Simulation summary

Compound; Space group; Case; Method; Remark; Result
4H-SiC; -; La(C) center, 4H polytype, off-center La on the hexagonal C site, charge state -1, free-carrier scattering neglected, directionally averaged; HSE06 (partly with r2SCAN force constants) + T-matrix and Boltzmann transport; "the same calculation in r2SCAN missed its lab check on dopants that give free carriers; the defect's scattering is probably a little low; from a small supercell, whose images affect the defect strongly"; "lattice heat conductivity for 1 × 10¹⁷ defects per cubic centimetre at room temperature 464 W/(m·K); κL at room temperature with 1 × 10¹⁸ defects/cm³ 420 W/(m·K); κ_lat(300 K) at a defect concentration of 1×10¹⁹ cm⁻³ 291 W/(m·K); lattice thermal conductivity at room temperature for a defect concentration of 1 × 10²⁰ cm⁻³ 117 W/(m·K)"
sapphire (Al2O3); -; Li(Al) center, q = -2, without phonon-carrier scattering, orientational average; r2SCAN + T-matrix and Boltzmann transport; "this method missed its lab check on dopants that give free carriers; the defect's scattering is probably a little low"; "lattice heat conductivity for 1 × 10¹⁷ defects per cubic centimetre at room temperature 39.5 W/(m·K); κL at room temperature with 1 × 10¹⁸ defects/cm³ 39.5 W/(m·K); κ_lat(300 K) at a defect concentration of 1×10¹⁹ cm⁻³ 39.0 W/(m·K); lattice thermal conductivity at room temperature for a defect concentration of 1 × 10²⁰ cm⁻³ 35.3 W/(m·K); phononic thermal conductivity at room temperature with 1 × 10²¹ defects per cubic centimetre 23.8 W/(m·K)"
C; #227; Cl(C) center, q = +2, S = 1/2, n_def = 1 × 10²⁰ cm⁻³, no scattering by free electrons or holes; r2SCAN + T-matrix and Boltzmann transport; "this method missed its lab check on dopants that give free carriers; leaves out scattering by the defect's spin or reorientation"; "phonon thermal conductivity at room temperature with the defect's mass mismatch but unchanged force constants 876 W/(m·K); lattice thermal conductivity at room temperature with defect scattering from force-constant changes only 623 W/(m·K)"
monoclinic Ga2O3; -; Co(Ga) center, octahedral Ga position, charge q = 0, defect density 1e20 cm⁻³, isotropic average; PBEsol (partly with r2SCAN force constants) + T-matrix and Boltzmann transport; the same calculation in r2SCAN missed its lab check; "phonon thermal conductivity kph at room temperature for a Casimir length of 20 nm 5.54 W/(m·K); phonon thermal conductivity kph at room temperature for a Casimir length of 100 nm 9.01 W/(m·K); phonon thermal conductivity kph at room temperature for a Casimir length of 1000 nm 13.6 W/(m·K)"